DFT results

1. a Σ5(210) grain boundary in Rh with H in hole 3 and Cl for its roomy atom: LDA (SIESTA, on a learned potential's structure, single-ζ) specific grain boundary resistance 0.8497 fΩ m²
2. Σ17(410) grain boundary in Mo, second form, with C in hole 3 and its tight atom taken out: PET-MAD (a learned potential) GB segregation energy E_seg per defect -2.21 eV, grain-boundary energy γGB 1.38 J/m², GB excess volume 0.334 angstrom
3. C hopping along Si⁰-Ge(for Si¹⁺)-O at a Si(110)/SiO2 interface, model D (entry 35: Si-Si 2.38 Å, Si-O-Si 140°): HSE06 (CP2K, on a learned potential's structure) ΔEf referenced to the same atom in the Si crystal 1.02 eV, migration barrier Em 2.40 eV
4. O-covered Ru(0001): BEEF-vdW (VASP, free layers: 2, layers: 4) oxygen adsorption energy (θ = 1/4 ML) -2.79 eV, adsorption energy of oxygen on increasing the coverage from 1/4 to 1/2 ML -2.11 eV, adsorption energy of oxygen on increasing the coverage from 1/2 to 1 ML -1.50 eV
5. a Σ3(112) grain boundary in Rh with B in hole 1: r2SCAN (VASP, on a learned potential's structure, mesh ang: 32) GB segregation energy E_seg per defect -0.895 eV, grain-boundary energy γGB 0.146 J/m²
6. Σ3 twist (110) grain boundary in W with P in hole 1 and S for its roomy atom: PET-MAD (a learned potential) GB segregation energy E_seg per defect -1.14 eV, GB excess volume 1.18 angstrom
7. Si₀.₅Ge₀.₅/amorphous Ti₀.₃₃(Si,Ge)0.67 interface (sample 2) with Ga in place of Si at site 1 of layer 4 (neighboring atoms: 1 Ge and 3 Si): r2SCAN (VASP, unrelaxed) ΔE_seg (bulk reference) 0.184 eV, ΔΦBn 0.627 eV
8. oxygen on a monolayer of Pt on Ag(111) at +3% strain: PET-MAD (a learned potential) oxygen adsorption energy (θ = 1/4 ML) -3.10 eV, adsorption energy of oxygen on increasing the coverage from 1/4 to 1/2 ML -2.05 eV, adsorption energy of oxygen on increasing the coverage from 1/2 to 1 ML -0.429 eV, perpendicular O–substrate stretch at θ = 1/4 ML 295 cm⁻¹
9. (11-22) grain boundary in Ru with S at interstitial site 2 and a vacancy at the expanded site: r²SCAN GB segregation energy E_seg per defect -1.90 eV, grain-boundary energy γGB 0.12 J/m², GB excess volume 0.677 angstrom
10. Ge/amorphous Ti₀.₅₀Ge₀.₅₀ interface (sample 1) with B in place of Ge at site 3 of layer 1 (neighboring atoms: 2 Ti and 3 Ge): PET-MAD (a learned potential, unrelaxed) ΔE_seg (bulk reference) 0.174 eV
11. surface oxygen on a monolayer Pt film on Ir(111) after 300 × 10⁻⁶ Torr·s of O₂ at 600 K: the mean of r2SCAN and BEEF-vdW E_ads of the last O atoms -0.636 eV, mean ΔE_ads per adsorbed O atom -0.567 eV
12. Σ9(114) grain boundary in Mo with O in hole 3 and O for its roomy atom and O for its tight atom: LDA (CP2K, unrelaxed, minimal basis) specific grain boundary resistance 1.095 fΩ m²
13. a (10-14) grain boundary in Ru, second form, with C in hole 2 and C in hole 3 and C for its tight atom: PET-MAD (a learned potential) GB segregation energy E_seg per defect -0.742 eV, grain-boundary energy γGB 0.312 J/m², GB excess volume 0.687 angstrom
14. AlBr + H₃Si–PH₂ insertion reaction: OrbMol (a learned potential, on PBE0 structures) E_bind of the complex 19.24 kJ/mol, barrier to insertion 157.51 kJ/mol, ΔE of reaction -83.34 kJ/mol
15. surface oxygen on a monolayer Rh film on Ru(0001) after 30 × 10⁻⁶ Torr·s of O₂ at 200 K: the mean of r2SCAN and BEEF-vdW E_ads of the last O atoms -1.68 eV, mean ΔE_ads per adsorbed O atom -1.75 eV
16. Si migration along the Si⁰–Si²⁺–O path at a rough Si(001)/SiO₂ interface (entry 26, Si–Si bond length 2.38 Å, Si–O–Si bond angle 142°): PET-MAD (a learned potential) ΔEf referenced to the same atom in the Si crystal 3.98 eV, net energy change on hopping -1.63 eV
17. Sb hopping along Si⁴⁺-O-Sn(for Si⁴⁺) in amorphous SiO2, model A (across 14: Si-O-Si 130°): PET-MAD (a learned potential) ΔEf referenced to the same atom in the Si crystal 2.72 eV, net energy change on hopping -2.47 eV
18. a Σ19(116) grain boundary in Cu, second form, with O in hole 1: PET-MAD (a learned potential) GB segregation energy E_seg per defect -0.792 eV, grain-boundary energy γGB 0.501 J/m², GB excess volume 0.324 angstrom
19. oxygen on a monolayer of Ti on Ru on W(110): PET-MAD (a learned potential) oxygen adsorption energy (θ = 1/4 ML) -6.68 eV, adsorption energy of oxygen on increasing the coverage from 1/4 to 1/2 ML -6.66 eV, adsorption energy of oxygen on increasing the coverage from 1/2 to 1 ML -5.60 eV, perpendicular O–substrate stretch at θ = 1/4 ML 508 cm⁻¹
20. Sb at film void site 2 (neighbors Zr ×4, Si ×5) in a-Zr₀.₅₀Si₀.₅₀/Si contact stack sample #2: HSE06 + spin-orbit coupling ΔE_seg (bulk reference) -1.25 eV, ΔΦBn 0.0502 eV
21. Sb-for-Si substitution at plane 4, site 1 (4-fold coordinated by Si) in a-Pt₀.₅₀Si₀.₅₀-on-Si contact sample 1: r2SCAN (VASP, relaxed, force limit: 0.015, k points: 4, spin orbit: False) ΔE_seg (bulk reference) -0.602 eV, ΔΦBn -1.06 eV, ΔV (doped − undoped) 7.10 Å3
22. chemisorbed O on 1 ML Al/Ti(0001) strained by -1.4%: PET-MAD (a learned potential) oxygen adsorption energy (θ = 1/4 ML) -5.38 eV, adsorption energy of oxygen on increasing the coverage from 1/4 to 1/2 ML -5.59 eV, adsorption energy of oxygen on increasing the coverage from 1/2 to 1 ML -6.29 eV, perpendicular O–substrate stretch at θ = 1/4 ML 342 cm⁻¹
23. O adsorbed on monolayer Na on Y(0001): PET-MAD (a learned potential) oxygen adsorption energy (θ = 1/4 ML) -6.43 eV, adsorption energy of oxygen on increasing the coverage from 1/4 to 1/2 ML -6.78 eV, adsorption energy of oxygen on increasing the coverage from 1/2 to 1 ML -6.64 eV, perpendicular O–substrate stretch at θ = 1/4 ML 263 cm⁻¹
24. Al for Si in plane 5 (site 1, with 2 Ge and 2 Si as neighbours) at a contact of amorphous Ti0.50(Si,Ge)0.50 on Si0.5Ge0.5, sample 2: r2SCAN (VASP, relaxed) ΔE_seg (bulk reference) -0.314 eV, ΔΦBn 0.873 eV, ΔV (doped − undoped) 1.28 Å3